Calculated properties

wurtzite zinc oxide, Sn substitutional on Zn, charge +1, spin 1/2, about C3v symmetry, nucleus: Zn with 4 O at 1.95 to 2.04 Å, 3.31 Å from the atom with the most spin, mean of 3 alike by r2SCAN on HSE06 geometries (remark: probably depends on the cell's size; the isotropic part lacks core polarization) → isotropic hyperfine coupling constant of ⁶⁷Zn 16.1 MHz, axial hyperfine parameter b(⁶⁷Zn) (where A∥ = a + 2b) 0.22 MHz
InGaZnO₄ (IGZO) (P2/m, No. 10), pair made of a Ga-on-Zn antisite and a Zn-on-Ga antisite, Ga and Zn ordered in rows, charge +1, spin 1/2, about C1 symmetry, nucleus: Zn with 4 O at 1.95 to 2.04 Å, 2.04 Å from the atom with the most spin by r2SCAN on HSE06 geometries (remark: the isotropic part lacks core polarization) → isotropic hyperfine coupling constant of ⁶⁷Zn -14.5 MHz, axial hyperfine parameter b(⁶⁷Zn) (where A∥ = a + 2b) -1.65 MHz
c-silicon, pair made of substitutional Zn and a F interstitial, charge +1, spin 1, about Cs symmetry, nucleus: Zn with 1 F at 2.09 Å and 3 Si at 2.42 to 2.44 Å, part of the defect, 2.44 Å from the atom with the most spin by r2SCAN on HSE06 geometries (remark: the ground state is unsure; not fully relaxed; sensitive to the k-mesh; the isotropic part lacks core polarization) → isotropic hyperfine coupling constant of ⁶⁷Zn -24.1 MHz, axial hyperfine parameter b(⁶⁷Zn) (where A∥ = a + 2b) -5.16 MHz
sinoite (disilicon dinitride oxide), Zn substitutional on Si, charge -1, spin 1/2, about C1 symmetry, nucleus: Zn with 1 O at 1.85 Å and 3 N at 1.91 to 2.03 Å, part of the defect, 2.03 Å from the atom with the most spin by PBEsol on HSE06 geometries (remark: the isotropic part lacks core polarization) → isotropic hyperfine coupling constant of ⁶⁷Zn -13.5 MHz, axial hyperfine parameter b(⁶⁷Zn) (where A∥ = a + 2b) -6.12 MHz
4H-SiC (P63mc), Zn on Si's site, 4H polytype, charge +1, spin 3/2, on the hexagonal site of Si, about C3v symmetry, nucleus: Zn with 4 C at 2.06 to 2.08 Å, part of the defect, 2.06 Å from the atom with the most spin by PBEsol on HSE06 geometries (remark: the isotropic part lacks core polarization) → isotropic hyperfine coupling constant of ⁶⁷Zn -14.8 MHz, axial hyperfine parameter b(⁶⁷Zn) (where A∥ = a + 2b) -0.33 MHz